DFT results

Q: What does DFT (r2SCAN) give for t-phase HfO₂ (P42/nmc) with 18.8% Lu (cation-site basis) and 4.69% compensating O vacancies (O-site basis) (stress-free, one quasi-random Hf26Lu6O61 cell) (remark: not checked against measurements; the tetragonal cell is distorted, and is tetragonal only on average; nearer to cubic than to tetragonal)?
A: The smallest pseudocubic lattice constant is 5.110 angstrom, the pseudocubic lattice parameter bpc, with apc ≤ bpc ≤ cpc is 5.114 angstrom and the longest pseudocubic lattice parameter is 5.115 angstrom.

Task: estimate the ωB97M-V/C-PCM//B3LYP-D4 result for the aqueous oxidation of the Si-H bond of Si(GeH3)3-H (a cluster model of SiGe) by H2O2 (3 further explicit waters, etchant at 1 mol/L, multistep oxidation) (remark: this method missed its lab check; in ωB97M-V/SMD it lies below a neighboring minimum, so is no barrier from that side).
Answer: Gibbs free energy of the first transition state (Si-O bond formation and 2 H transfers) relative to the separated reactants at 25 °C 107.4 kJ/mol

Q: What does r2SCAN-D4//ωB97X-D3(BJ) give for the gas-phase ligand exchange TiBr4 + Al(C2H5)3 → Ti(C2H5)Br3 + Al(C2H5)2Br (remark: not checked against measurements)?
A: The 298 K enthalpy of the transition structure for elementary step 2 of 2 on the singlet PES relative to infinitely separated reactants is -7.1 kJ/mol.

Q: What does r2SCAN ΔSCF give for the O atom (of those within 4 Å) whose 1s level changes most at interstitial H (charge -1) in amorphous phase of In-Ga-Zn-O with 3:1:2 cation stoichiometry (remark: not checked against measurements; a learned potential made the glass; some sites aren't minima in HSE06; some sites include a lasting rearrangement of the glass; most sites probably have a lower form)?
A: The 1-standard-deviation spread of the O 1s XPS chemical shift over 22 sites is 0.32 eV.

Task: estimate the DFT (r2SCAN) result for interstitial F at the coincidence interface of B20 CoSi(001) with O-terminated α-quartz SiO2(0001) (one solute atom per 1.54 nm², matched at 8:7 surface cells, rotated by 0°, SiO2 strained by 2.9% and 1.8%) (remark: not checked against measurements; an idealized interface, with no sites tried inside the SiO2; the partner has distorted; may not be fully relaxed; the host has moments that may be an artifact; the interface was relaxed in a higher electronic state).
Answer: lowest segregation energy relative to an interstitial site in bulk CoSi (negative = favored) -6.18 eV

Task: estimate the transition-state theory on optB88-vdW//r2SCAN+rVV10 result for SiH2I2 adsorbed on a full inhibitor layer of butanethiol (bound by BuSH → C4H9S* + ½ H2; 5.6 per nm²), less one molecule per cell, on clean (100) surface of TiN (1.78 nm² cell, gas at 10 Pa) (remark: not checked against measurements; the reference layer relaxed to a lower form; with estimated vibrations).
Answer: lg θeq for molecular adsorption at 400 °C, with no reactions considered -9.7

Task: estimate the transition-state theory on HSE06-D3(BJ)//r2SCAN+rVV10 result for the reaction N-H* + Ru(dmpd)2 → N-Ru(dmpd)* + Hdmpd (Ru(dmpd)2 = bis(2,4-dimethylpentadienyl)ruthenium) on NH₂/NH₃-terminated AlN(0001), with NH₂ on 3/4 and NH₃ on 1/4 of the topmost Al atoms (1.00 nm² cell, gas at 10 Pa) (remark: r2SCAN+rVV10 missed its lab check on sticking probabilities; a lower path may exist; the polar slab has an unscreened field).
Answer: Arrhenius parameter Ea for the rate constant from the adsorbed state at 250 °C 2.92 eV, common logarithm of the forward reaction rate coefficient (per second, from the adsorbed state) at 250 °C -15.5, log10 of the backward rate constant (s⁻¹) at 250 °C 7.4 and log10 of the reactive uptake coefficient at 250 °C -26.9

Task: estimate the one-shot HSE06 on r2SCAN+rVV10 orbitals and geometries result for a slab model of the tetragonal ZrO₂ (112) surface (P42/nmc, free-standing, 4 cation layers) (indexed on a 3.6 × 3.6 × 5.2 Å cell, bare) (remark: not checked against measurements; the film left that phase as it relaxed, and what it became depends on the search; the k-mesh can miss a band edge).
Answer: ionisation potential averaged over the two faces 6.50 eV, χ (mean of both faces) 1.57 eV and calculated band gap (counting any surface states) 4.93 eV

Q: What does hybrid DFT (HSE06) give for t-phase ZrO₂ (space group P42/nmc) with 3.12 cation% Ga and 3.12 cation% Ta (stress-free, one quasi-random Zr30GaTaO64 cell) (remark: not checked against measurements)?
A: The calculated band gap (counting any defect levels) is 5.64 eV.

Task: estimate the DFT (r2SCAN) result for the B-C pair (B(C)–Cᵢ) in 4H-carborundum (4H polytype, charge -1, on the C site with 4 Si at 1.89 Å).
Answer: average net Bader charge of 2 carbon atoms at a distance of 3.0 Å from the defect centre -2.71 e, C Bader charge (one atom, 3.1 Å from the defect center) -2.76 e, average net Bader charge of 2 carbon atoms at a distance of 3.2 Å from the defect centre -2.75 e, C Bader charge (one atom, 3.3 Å from the defect center) -2.75 e, average net Bader charge of 2 carbon atoms at a distance of 3.5 Å from the defect centre -2.73 e and C Bader charge (one atom, 4.6 Å from the defect center) -2.65 e

Task: estimate the hybrid DFT (HSE06) result for cubic rhenium(VI) oxide in #221 (r2SCAN structure).
Answer: areal ballistic conductance for transport normal to the (001) plane 0.498 ×10¹⁵ S/m², areal ballistic conductance for transport normal to the (110) plane 0.589 ×10¹⁵ S/m² and areal ballistic conductance for transport normal to the (111) plane 0.615 ×10¹⁵ S/m²

Task: estimate the ωB97X-D3(BJ) result for gaseous MoH2(CO)3 (remark: a species has a lower, rearranged form).
Answer: dipole moment 3.67 D

Task: estimate the DFT (PBEsol) result for a Zn-vacancy complex (Zn(Rh)–Vac(Rh)) in fcc elemental rhodium (in the lowest form on its migration path) (remark: a rival form or path lies close; this method missed its lab check).
Answer: lowest principal elastic dipole moment (positive sign: defect expands the lattice) -9.0 eV, median of the three elastic dipole tensor eigenvalues (positive when the crystal tends to expand) -8.6 eV and largest principal value of the elastic dipole tensor (positive for lattice expansion) -8.2 eV

Q: What does vdW-DF2 give for atomic Cl adsorbed on Mo(110), with half a layer of O in threefold hollows (2×1) (coverage 0.89 per nm²)?
A: The shortest Cl(adsorbate)-Mo(surface) bond length is 2.55 angstrom.

Task: estimate the ωB97X-D3(BJ) result for an intermediate complex in the ligand exchange NbBr₅ + AlI₃ → NbBr₄I + AlBrI₂ in the gas phase (singlet, with both the old and the new bonds).
Answer: S_rel (298 K, 1 bar, separated reactants as zero) -177.6 J/(mol K) and Hirshfeld partial charge summed over the first reactant's atoms 0.12 e

Task: estimate the r2SCAN-D4//ωB97X-D3(BJ) result for the gas-phase dissociative electron attachment e⁻ + Al(CH2tBu)Cl2 → AlCl2 + CH2tBu⁻ (remark: not checked against measurements).
Answer: thermochemical reaction threshold ΔE(0 K) 3.18 eV